Computed values

According to r2SCAN+rVV10, Sr$_3$CaN$_2$ (C2/m, monoclinic) has a field gradient Vzz (Ca) of 2.32 ×10²¹ V/m², a field gradient's asymmetry (Ca) of 0.20, a quadrupole coupling size (Ca) of 2.29 MHz and a highest NQR line (Ca) of 0.488 MHz.
At the r2SCAN+rVV10 level, Cs$_2$AcBiSe$_4$ (P2/m, monoclinic) shows a field gradient Vzz (Bi) of -3.40 ×10²¹ V/m², a field gradient's asymmetry (Bi) of 0.94, a quadrupole coupling size (Bi) of 34.7 MHz, a highest NQR line (Bi) of 5.35 MHz, a field gradient Vzz (Ac) of 13.1 ×10²¹ V/m² and a field gradient's asymmetry (Ac) of 0.38.
According to r2SCAN, LaIrIn4 (Cmcm) has a field gradient Vzz (La) of 10.6 ×10²¹ V/m², a field gradient's asymmetry (La) of 0.03, a quadrupole coupling size (La) of 52.7 MHz and a highest NQR line (La) of 11.3 MHz.
According to r2SCAN, Ba4SrAl6 (P-6m2) has a field gradient Vzz (Sr) of -1.74 ×10²¹ V/m², a field gradient's asymmetry (Sr) of 0.00, a quadrupole coupling size (Sr) of 12.9 MHz and a highest NQR line (Sr) of 2.14 MHz.
At the r2SCAN level, TiCo$_2$Pd (P4/mmm, tetragonal) shows a field gradient Vzz (Ti) of 0.18 ×10²¹ V/m², a field gradient's asymmetry (Ti) of 0.00, a quadrupole coupling size (Ti) of 1.07 MHz, a highest NQR line (Ti) of 0.229 MHz, a field gradient Vzz (Co) of 4.50 ×10²¹ V/m² and a field gradient's asymmetry (Co) of 0.09.
According to r2SCAN, NaLiMgSe2 (P3m1) has a field gradient Vzz (Na) of 0.027 ×10²¹ V/m², a field gradient's asymmetry (Na) of 0.00, a quadrupole coupling size (Na) of 0.069 MHz, a highest NQR line (Na) of 0.035 MHz, a field gradient Vzz (Li) of 0.142 ×10²¹ V/m² and a field gradient's asymmetry (Li) of 0.00.
At the r2SCAN+rVV10 level, Y$_6$WTe$_2$ (P-62m, hexagonal) shows a field gradient Vzz (W) of 12.9 ×10²¹ V/m², a field gradient's asymmetry (W) of 0.00, a field gradient Vzz (Te) of -2.45 ×10²¹ V/m² and a field gradient's asymmetry (Te) of 0.00.
At the r2SCAN level, Zr$_2$ON$_2$ (Cc, monoclinic) shows a field gradient Vzz (O) of -2.10 ×10²¹ V/m², a field gradient's asymmetry (O) of 0.50, a quadrupole coupling size (O) of 1.30 MHz and a highest NQR line (O) of 0.374 MHz.
According to r2SCAN, Zr$_2$TiPt (P4/mmm, tetragonal) has a field gradient Vzz (Zr) of 1.27 ×10²¹ V/m², a field gradient's asymmetry (Zr) of 0.00, a quadrupole coupling size (Zr) of 5.41 MHz, a highest NQR line (Zr) of 1.62 MHz, a field gradient Vzz (Ti) of 4.01 ×10²¹ V/m² and a field gradient's asymmetry (Ti) of 0.00.
At the r2SCAN level, LaCoZn$_2$ (R3m, rhombohedral) shows a field gradient Vzz (La) of -5.01 ×10²¹ V/m², a field gradient's asymmetry (La) of 0.22, a quadrupole coupling size (La) of 25.0 MHz, a highest NQR line (La) of 5.33 MHz, a field gradient Vzz (Co) of 4.60 ×10²¹ V/m² and a field gradient's asymmetry (Co) of 0.29.
At the r2SCAN level, Mg$_3$Au$_3$Al$_2$ (P6$_3$/mcm, hexagonal) shows a field gradient Vzz (Mg) of -1.26 ×10²¹ V/m², a field gradient's asymmetry (Mg) of 0.06, a quadrupole coupling size (Mg) of 6.08 MHz, a highest NQR line (Mg) of 1.82 MHz, a field gradient Vzz (Al) of -1.10 ×10²¹ V/m² and a field gradient's asymmetry (Al) of 0.00.
According to r2SCAN, Sr$_2$CaNi$_9$ (R-3m, rhombohedral) has a field gradient Vzz (Sr) of -1.41 ×10²¹ V/m², a field gradient's asymmetry (Sr) of 0.00, a quadrupole coupling size (Sr) of 10.4 MHz, a highest NQR line (Sr) of 1.73 MHz, a field gradient Vzz (Ca) of 3.29 ×10²¹ V/m² and a field gradient's asymmetry (Ca) of 0.00.
According to r2SCAN, GdPaRu$_2$ (P4/mmm, tetragonal) has a field gradient Vzz (Gd) of -1.49 ×10²¹ V/m², a field gradient's asymmetry (Gd) of 0.00, a quadrupole coupling size (Gd) of 45.7 MHz, a highest NQR line (Gd) of 22.9 MHz, a field gradient Vzz (Ru) of -1.69 ×10²¹ V/m² and a field gradient's asymmetry (Ru) of 0.00.
At the r2SCAN level, Mg$_{17}$Al$_{11}$Sn (Cm, monoclinic) shows a field gradient Vzz (Sn) of 3.83 ×10²¹ V/m² and a field gradient's asymmetry (Sn) of 0.26.
According to r2SCAN, MgGeP$_2$ (P-4m2, tetragonal) has a field gradient Vzz (Mg) of -1.31 ×10²¹ V/m², a field gradient's asymmetry (Mg) of 0.00, a quadrupole coupling size (Mg) of 6.31 MHz, a highest NQR line (Mg) of 1.89 MHz, a field gradient Vzz (Ge) of 0.75 ×10²¹ V/m² and a field gradient's asymmetry (Ge) of 0.00.
At the r2SCAN level, Mg$_4$RhIn$_3$ (P4/mmm, tetragonal) shows a field gradient Vzz (Rh) of 6.68 ×10²¹ V/m² and a field gradient's asymmetry (Rh) of 0.00.